BiRuO4 in Pc
functional: r²SCAN and PBEsol+U
square of the largest thickness-shear coupling factor k: 24.8 %
highest e_31,f under substrate clamping: 2.83 C/m2
max. energy harvesting FoM: 17.0 GPa

Ca4SbAsO in I4mm, #107
functional: DFT-r2SCAN
square of the largest thickness-shear coupling factor k: 2.7 %
highest e_31,f under substrate clamping: 0.33 C/m2
max. energy harvesting FoM: 0.66 GPa